r2SCAN+rVV10 gives a free-standing (111) slab of polar orthorhombic (Pca21) Hf0.5Zr0.5O2 with 3 cation layers (polar axis c, Hf and Zr in alternate planes, in-plane lattice relaxed, with areas as cut, bare) (remark: not checked against measurements) a lower principal in-plane strain from the bulk's lattice (positive if tensile) of -2.51 % and a higher principal in-plane strain from the bulk's lattice (positive if tensile) of -2.14 %. transition-state theory on r2SCAN+rVV10 predicts that the reaction Hf(OiPr)4 → Hf(OiPr)3* + OiPr* (Hf(OiPr)4 = tetraisopropoxohafnium) at a full inhibitor layer of acetylacetone (enol) (bound by Hacac → C5H7O2* + ½ H2; 2.7 per nm²), less one molecule per cell, on bare Cu(111) (1.48 nm² cell, gas at 10 Pa) (remark: not checked against measurements; a product has no bond to the surface, and might desorb; from a constrained structure, not a true saddle; the inhibitors move aside, over an unknown barrier; the product can fall back, so it assumes a further step that takes 1 s; with estimated vibrations) has a log10 of the net rate per site in s⁻¹, ignoring competing reactions (150 °C) of -0.4, a log10 of the net rate per site in s⁻¹, ignoring competing reactions (250 °C) of -1.1 and a log10 of the net rate per site in s⁻¹, ignoring competing reactions (350 °C) of -2.5. LAK on r2SCAN geometries gives an In atom (bonded to 5 O; 2.72 Å from the defect) at an O vacancy holding one H (charge -1; as H on metal; the missing O was bonded to 1 In, 1 Ga and 1 Zn; nearest metals In at 1.5 Å, Ga at 1.7 Å, Zn at 1.9 Å, Zn at 3.4 Å and Zn at 3.4 Å) in low-density non-crystalline InGaZnO4 (mass density 5.24 g/cm³) (remark: such values missed their lab check, which had only other elements; a learned potential made the glass; metals trap two of the electrons, and in HSE06 such forms are almost never as stable as charge +1) a quadrupole coupling C_Q of ¹¹⁵In of -220 MHz. a mean-field microkinetic model on r2SCAN+rVV10//rev-vdW-DF2 (worse than guessing on published processes) gives Rh deposition on an Rh(111) substrate by thermal ALD with sequential exposures to Rh(CH2CHCH2)3 and then O2 (doses: 10 Pa for 2 s then 100 Pa for 10 s, with 5 s purges) (remark: this model missed its lab check; depends on steps whose barriers are unknown; the model has no sink for the precursor's carbon, so any that stays limits growth; no sign that the precursor is stable; the slab's lower magnetic state isn't used) a highest temperature of the ALD window (scanned from 50 to 400 °C) of 400 °C. harmonic transition-state theory on RPBE//rev-vdW-DF2 gives CH2CH(a) → CH2(a) + CH(a) at the Al-terminated Al3Ti(110) surface a log10 of the forward rate constant in s⁻¹ (200 °C) of 3.7, a log10 of the forward rate constant in s⁻¹ (300 °C) of 5.3, a log10 of the forward rate constant in s⁻¹ (400 °C) of 6.5 and a log10 of the backward rate constant in s⁻¹ (300 °C, per site at unit coverages) of 4.2. rev-vdW-DF2 predicts that the reaction CH3CCH3* → CH3CCH2* + H* on Si-terminated NiSi2(111) (remark: not checked against measurements) has a reaction energy (each species adsorbed separately) of -0.24 eV. RPBE//rev-vdW-DF2 gives delta-TiN (remark: not checked against measurements) a harmonic enthalpy of formation at 298 K (from solid Ti and N2 gas at 1 bar) of -1.517 eV/atom. r2SCAN predicts that Sc-doped, O-deficient Pca2_1 HfO2 with Sc on 6.25% of cation sites and O vacancies on 1.56% (charge-compensating) plus 3.12% (uncompensated) of the O sites (cell and ions relaxed to zero stress, single Hf30Sc2O61 SQS cell, single-domain state, 1 along the long axis, 3 along P measured from the fluorite phase) (remark: not checked against measurements) has a piezoelectric constant e33 of -1.37 C/m², a piezoelectric constant e31 of -1.57 C/m², a piezoelectric constant e32 of -1.30 C/m², a piezoelectric constant e15 of -0.26 C/m² and a piezoelectric constant e24 of 0.57 C/m². r2SCAN gives an In atom (bonded to 5 O; 2.79 Å from the defect) at interstitial H (charge -1; as a hydroxyl; nearest metals In at 2.4 Å, Zn at 2.6 Å, In at 2.8 Å, In at 2.8 Å and In at 3.1 Å) in amorphous In-Ga-Zn oxide (In:Ga:Zn = 4:1:1) (remark: not checked against measurements; a learned potential made the glass; metals trap two of the electrons, and in HSE06 such forms are almost never as stable as charge +1; includes a lasting rearrangement of the glass; without the cell's charged background, about 0.2 eV higher per unit of positive charge; with the core hole its sign may differ) an initial-state In 1s binding-energy shift (relative to its element's mean in the defect-free film) of -0.22 eV and an initial-state In 1s binding-energy shift (relative to the same atom without the defect) of -0.01 eV. r2SCAN+rVV10 predicts that initially clean rutile TiO2(110) with 1.7 adsorbed HF molecules per nm² (1.15 nm² surface cell) (remark: a rebuilt layer, which a real surface needn't reach; sensitive to the slab's thickness) has a mean Bader charge (added F bonded to 2 Ti) of -0.73 e and a mean F-Ti bond length (added F bonded to 2 Ti) of 1.994 Å. HSE06 gives Hf on Ba's site in tetragonal BaTiO3 (P4mm) (remark: the perfect host is probably unstable at 0 K; spin-orbit coupling matters here, and is left out; less sure for a partly filled d or f shell; the host's gap is unsure) a transition level above valence band (+2/+1) of 3.34 eV and a transition level below conduction band (+2/+1) of 0.03 eV. ωB97M-V/SMD//B3LYP-D4 with no outer waters predicts that aqueous [RuF3(H2O)3] (octahedral, doublet) has an intrinsic atomic orbital charge on Ru of 1.48 e, a mean intrinsic atomic orbital charge per F ligand of -0.69 e, a mean intrinsic atomic orbital charge per water ligand of 0.19 e, an intrinsic atomic orbital charge on the most positive H of 0.445 e and a spin population on Ru of 0.89.